According to r²SCAN+rVV10, 4-layer GaSe with AbbA BccB CaaC AccA stacking (sites labeled bottom to top, uppercase for anions and lowercase for cations) (remark: not checked against measurements) has a binding energy per pair of adjacent layers of 15.02 meV/Å^2, a potential step (top vacuum minus bottom vacuum) of -35.7 mV and an out-of-plane dipole moment per unit area P_2D (positive upward) of -0.316 pC/m. According to optB86b-vdW, the AbA BcB AbA BcB polytype of 4-layer WSe2 (sites labeled bottom to top, uppercase for anions and lowercase for cations) (remark: not checked against measurements; sensitive to the choice of valence shells) has a binding energy per pair of adjacent layers of 24.79 meV/Å^2. At the rev-vdW-DF2 level, a ZrSe2-supported ZrSSe layer (Se-Zr-S bottom to top) under the AbC AbC → AbC BcA sliding transition (stacking listed bottom to top, anions in uppercase, layers strained to a common in-plane lattice constant) (remark: not checked against measurements; sensitive to the choice of valence shells) shows an E_bind in the AbC AbC stacking of 20.80 meV/Å^2, a sliding barrier relative to AbC AbC stacking of 40.47 meV per unit cell, a ΔEb/A for sliding out of AbC AbC stacking of 3.342 meV/Å^2, a barrier for layer sliding away from the AbC BcA registry of 2.20 meV per unit cell and a maximum lateral shear stress between the layers, starting from AbC AbC stacking of 587 MPa. At the optB86b-vdW level, 3L-WS2 in the AbA-BcB-CbC configuration (sites labeled bottom to top, uppercase for anions and lowercase for cations) (remark: not checked against measurements; this method probably binds layers somewhat too strongly) shows a binding energy per pair of adjacent layers of 25.15 meV/Å^2. At the optB86b-vdW level, a 5-layer stack of BN in Ab Ca Ab Ca Ab stacking (sites labeled bottom to top, uppercase for anions and lowercase for cations) (remark: not checked against measurements; this method probably binds layers somewhat too strongly) shows a binding energy per pair of adjacent layers of 25.56 meV/Å^2.